Simulation summary

1. amorphous InGaZnO₄ (a-InGaZnO₄), Ga atom (bonded to 4 O; 3.01 Å from the defect) at an O vacancy (charge 0; the missing O was bonded to 2 In and 2 Zn; nearest metals In at 1.7 Å, Zn at 1.8 Å, In at 2.4 Å, Ga at 3.0 Å and Zn at 3.5 Å): DFT (r2SCAN) (remark: not checked against measurements; a learned potential made the glass; includes a lasting rearrangement of the glass; with the core hole its sign may differ) initial-state Ga 1s binding energy relative to the average for gallium in the defect-free film 0.14 eV, change in the atom's initial-state Ga 1s binding energy on introducing the defect -0.05 eV